DFT results

dicopper oxide(111) surface (space group Pn$\bar{3}$m), 9.8 Å thick film by DFT-PBEsol -> electron affinity 4.3 eV [measured: Cu2O (cuprite, Pn-3m): electron affinity = 3.1 eV (300 K, approximate value)]
SnSi$_3$(11$\bar{2}$0) surface (space group P3m1), H-terminated 8.1 Å slab by DFT (LDA) -> electron affinity 3.4 eV
diamond (carbon), (111) face, H-terminated 8.2 Å slab by RPBE -> electron affinity 0.9 eV
SnSiO4 (space group P-421m), (100) surface, 9.1 Å film by DFT (LDA) -> electron affinity 6.1 eV
potassium trisulfide(100) surface (space group Cmc2$_1$), 10.7 Å thick film by PBE0@PBE -> electron affinity 2.6 eV
3R-gallium(II) selenide, nanosheet, 3-layer slab by r²SCAN+rVV10 (remark: doubtful) -> electron affinity 3.9 eV [measured: GaSe (phase not stated): electron affinity = 3.35 eV]
TiNbCN(11$\bar{2}$0) surface (space group P3m1), 8.9 Å thick film by DFT-PBE -> electron affinity 3.6 eV
Mg4Sb2O (space group I4/mmm), (001) surface, 14.4 Å film by HSEsol -> electron affinity 4.3 eV